First-principles data

With PBEsol, we obtain for Sc3Al2N5 (R-3m) a calculated energy band gap of 0.36 eV.
With vdW-DF2, we obtain for Sn₂GePb (#115) a lowest q = 0 optical phonon frequency ν_opt (minus sign if imaginary) of 23.13 cm⁻¹.